Simulation summary

Crystal & Case & Method & Remark & Nearest surface Ir distance from adsorbate O [Å] & Internal O-O bond length of the adsorbate [Å] \\
\hline
O2 adsorbed on Ir(211) precovered with 1.6 (MeCp) per nm² & 1.82 nm² cell & rev-vdW-DF2 & an adsorbed state may be short-lived & 1.92 & 1.49 \\